crystal	symmetry	system	theory	result
ZrMoTe8	P422, #89	-	PET-OMat-S (machine-learned potential)	lowest ω_opt(Γ) (< 0 if imaginary) 64.68 cm-1
InAlPAs	P3m1, #156	V(As)^{0} defect (site 3 of 3), 36-atom cell	HSE06	calculated HOMO-LUMO energy gap ΔEHL 0.000 eV
IrPtGeSi	Pmc2_1, #26	(1 1 0) slab, 9.3 Å film	r2SCAN+SOC	DOS near EF (about ±0.2 eV) 0.427 states/eV per atom
PdPt3Ge2Si2	Cc, #9	-	PET-OMAD-S (machine-learned potential)	G_Hill 59.09 GPa; isotropic Young's modulus in the Voigt–Reuss–Hill (VRH) scheme 158.5 GPa; ω_max(Γ) of the simulation cell 391.5 cm-1; mixing energy relative to Pd2GeSi and Pt2GeSi in the Pmn21 structure -10.13 meV/atom